Calculated properties

crystal, case, theory, remark, harmonic wavenumber (intensity-weighted mean) [cm-1]
α-cristobalite SiO₂(101) surface with 4.9 single silanol groups per nm², "band of the bend of OH bonded to Si (mixed with the Si-O stretch of OH bonded to Si; motion of the slab's own bonds; the lower in wavenumber of 2 such; 4 modes per cell) at the reacting site after the step O-H* + HfCp2Cl2 → O-Hf(C5H5)2Cl* + HCl, simulation cell of 1.6 nm²", r2SCAN+rVV10, such values missed their lab check in r2SCAN+rVV10; the product may have lower forms, 889